{"formula": "Cs3Ag3Sb2", "sg": "R-3m, #166", "xc": "DFT-PBEsol", "heat of formation [eV per atom]": -0.32}